Simulation summary

Crystal  Symmetry  experiment  Method  Crystal density [g cm⁻³]  Energy relative to competing phases [meV per atom]  Cohesive energy [eV/atom]
KCdCl3  Pnma, #62  density 3.33 g/cm³ (E24)  r2SCAN+rVV10  3.42  -29  3.06